Simulation summary

compound; space group; system; method; remark; result
α-AlF3; -; Ag interstitial; HSE06; "a lower state may be missing; the guest may have taken a host atom's site; less sure for a partly filled d or f shell; the host's gap may be too narrow; this method missed its lab check"; "trap level E_t − E_v (+1/-1) 8.91 eV; trap depth E_c − E_t (+1/-1) 1.64 eV"
cleavage of the Zr–O bond of the zirconium silicate cluster model ZrF3-OSi(OH)3 by OH⁻ in water; -; hydrolytic pathway, 1 M etchant, 3 added explicit waters; PBE0-D3(BJ)/SMD//B3LYP-D4; "this method missed its lab check; the change with temperature is unreliable; the metal has fewer neighbors than in many solids, so may react far more easily than its film; the metal may hold too few waters; ωB97M-V's barriers on metals are below measured ones; forms with a further bridge, which can be much lower, were left out"; per-bond log10 TST rate (rate in s⁻¹) for 1 M etchant at T = 80 °C 7.0
Zr(CH3O) on Si-terminated ZrSi2(021) (cell axes c < a < b); -; -; rev-vdW-DF2; -; "shortest Zr–Si bond length between adsorbate and surface 2.67 Å; d_min(Zr_ads-Zr_surf) 3.13 Å; carbon–hydrogen bond length in the adsorbate 1.10 Å; zirconium–oxygen bond length in the adsorbate 1.92 Å; carbon–oxygen bond length in the adsorbate 1.41 Å"
Cl diffusion along the Σ7 (111) twist grain boundary in fcc Cu; -; -; RPBE; the same calculation in r2SCAN missed its lab check; segregation energy from the Cu lattice interior, most stable bulk site as reference (negative = stable segregation) -0.50 eV
surface reaction N2H4(ads) → 2 NH2(ads) on Ru(10-15) with 1.8 EtCp per nm² coadsorbed; -; periodic surface cell of 1.69 square nanometres; r²SCAN+rVV10//rev-vdW-DF2; "the same calculation in rev-vdW-DF2 missed its lab check on clean surfaces' barriers; any barrier to entering the layer is left out"; transition-state energy referenced to the vapor-phase reactant -1.35 eV
H-terminated Si(100)-(2×1) with one H per dimer atom; -; "reaction Si-H* + InMe2(dmp) → Si-InMe(dmp)* + CH4 (ligand exchange on a hydrogen-ended surface; dmp = 3-dimethylaminopropyl), computational cell spanning 1.18 nm^2"; r²SCAN+rVV10; not checked against measurements; "barrier height ΔE‡ referenced to the adsorbed reactant state 1.23 eV; relative energy of the TS (separated reactants = 0) 0.68 eV; reverse energy barrier from the product state before desorption 2.02 eV"
SiO2 (amorphous, surface OH: 4.1 nm⁻²); -; "band of the bend of OH bonded to Si (the highest in wavenumber of 3 such; one mode per cell) at the reacting site after the step (O)2Hf(NEtMe)2* + H2O → (O)2Hf(NEtMe)(OH)* + HNEtMe (earlier: Hf(NEtMe)4 binds at O-H and loses NEtMe as HNEtMe, then the grafted group loses NEtMe as HNEtMe to another O-H), slab model with a cell area of 1.5 nm²"; r²SCAN+rVV10; "such values missed their lab check in r2SCAN+rVV10; one small patch, and a learned potential made the glass; the product may have lower forms"; "harmonic normal-mode frequency 1144 cm⁻¹; harmonic wavenumber after deuteration (H → D) 827 cm⁻¹"
vacant O site in amorphous Ga–Zn oxide (Ga:Zn = 1:5); -; sample mean; r²SCAN + transition-state theory; "a learned potential made the glass; not checked against measurements"; log10(D [cm²/s]) (q = +2, T = 100 °C) -21.4
gaseous CHBr; -; name: bromomethylene; G0W0@ωB97X-D3(BJ)//ωB97X-D3(BJ); a ground state's spin is unsure; "ionization energy of occupied level 1, counted from the highest, degenerate levels grouped 9.6 eV; ionization energy of occupied level 2, counted from the highest, degenerate levels grouped 12.4 eV; ionization energy of occupied level 3, counted from the highest, degenerate levels grouped 12.5 eV; ionization energy of occupied level 4, counted from the highest, degenerate levels grouped 14.9 eV"
wurtzite AlN; P63mc; Y on Al's site next to a vacancy of N, charge -2, spin 1/2, about Cs symmetry, nucleus: Al with 4 N at 1.86 to 1.90 Å, 5.3 Å from the atom with the most spin, mean of 2 alike; r²SCAN on HSE06 geometries; the isotropic part lacks core polarization; "a_iso(²⁷Al) 38.7 MHz; ²⁷Al anisotropic hyperfine constant b (A∥ = a + 2b) 2.24 MHz"
amorphous In-Ga-Zn-O (In:Ga:Zn = 1:3:6); -; O atom (neighbours Zn at 1.93 Å (which has 4 O), Zn at 1.96 Å (4 O), Zn at 1.99 Å (4 O), Zn at 2.04 Å (4 O)), melt-quench model no. 6, without defects, 1 eV smearing, energy calibration from the experimental ZnO peak position; r²SCAN with half a core hole; "such values missed their lab check; a learned potential made the glass"; "rising-edge energy at 0.25 Mb in the O K-edge absorption spectrum 532.36 eV; intensity-weighted mean energy of the O K-edge absorption (528–548 eV) 539.12 eV; X-ray absorption peak energy E_p (O K edge, 1st of 3 peaks) 534.7 eV; E_peak (O K-edge XAS, 2nd of 3 peaks) 540.1 eV; hν at O K-edge XAS peak 3 of 3 543.1 eV"
amorphous In-Ga-Zn-O (In:Ga:Zn = 5:1:6); -; "O atom (bonded to 3 In and 1 Zn; 3.93 Å from the defect) at interstitial H (charge -1; as a hydroxyl; nearest metals Zn at 2.4 Å, Zn at 2.4 Å, In at 2.6 Å, In at 2.7 Å and Ga at 3.1 Å)"; LAK on r²SCAN geometries; "such values missed their lab check; a learned potential made the glass; it may ionize in a larger cell; metals trap two of the electrons, and in HSE06 such forms are almost never as stable as charge +1"; ¹⁷O C_Q -1.73 MHz
a-Ta2O5 functionalized with OH at 4.7 groups/nm²; -; S atom (bonded to H and C, and to Ta of the surface) of intact adsorbed EtSH, at a coverage of 0.79/nm²; r²SCAN on r²SCAN+rVV10 geometries; "one small patch, and a learned potential made the glass; the surface is metastable, as it has a lower form"; "Bader atomic charge q(S) in the electronic ground state -0.01 e; Bader charge on S in the core-hole state, including the charge of the hole -0.04 e; number of electrons gained by the adsorbate on core-hole formation from Bader analysis, which overestimates the charge transfer 0.17"
the gas-phase protolysis RuCp2 + CH3C(O)OH → Ru(CH3C(O)O)Cp + CpH; -; -; ωB97M-V//ωB97X-D3(BJ); -; "transmission coefficient κ (Eckart tunneling, highest TS, 100 °C) 1.1; transmission coefficient κ (Eckart tunneling, highest TS, 200 °C) 1.1; transmission coefficient κ (Eckart tunneling, highest TS, 300 °C) 1; transmission coefficient κ (Eckart tunneling, highest TS, 400 °C) 1"
gaseous ZnMe(NiPr2); -; name: (diisopropylamido)(methyl)zinc; binary-encounter-Bethe (BEB) theory on Hartree-Fock orbitals with an ωB97M-V threshold; this method missed its lab check; total electron ionization (EI) cross-section maximum 23.8 Å²
cubic Y2O3; -; O vacancy neighboring Ca incorporated on the Y sublattice, charge 0, spin 1/2, on the Y site with 6 O at a mean 2.28 Å, about C1 symmetry, nucleus: Ca with 5 O at 2.27 to 2.36 Å, part of the defect, 4.22 Å from the atom with the most spin; HSE06; -; "⁴³Ca nuclear quadrupole coupling constant -4.71 MHz; asymmetry parameter η 0.40; Voronoi spin population of the atom 0.140 electrons; PAW-sphere s spin population of the atom 0.009 electrons; PAW-sphere p spin population of the atom 0.004 electrons; integrated d spin density inside the atomic PAW sphere 0.013 electrons"